* L21 AlPd2Ti, Hf_{Ti} defect, 1/8 substitution: DFT (r2SCAN) substitution energy E_sub -0.20 eV
* F6Rb3Rh in No. 164: DFT (PBEsol) bulk modulus K 13 GPa